Computed values

r²SCAN predicts that LiFeAlH6 in R3 has a mass loss as H2 in the first decomposition step of 4.73 %.